Simulation summary

At the r²SCAN+rVV10 on r²SCAN geometries level, cleavage along a (0001) plane doped with P at Ru sites in ruthenium metal (P6₃/mmc, #194) (1 P per 4 primitive in-plane unit cells (planar density 3.95 × 10¹⁴ cm⁻²), electrically neutral cell, fracture plane between layers initially 2.13 Å apart) (remark: not checked against measurements) shows a change in unrelaxed cleavage energy per P atom with respect to the pristine crystal of -1.89 eV, a critical stress σc for rigid cleavage, estimated at the r²SCAN peak-stress opening of 35.2 GPa and a relative shift of the maximum traction from the pure-crystal value, estimated at the opening of maximum traction in r2SCAN of -16.3 %.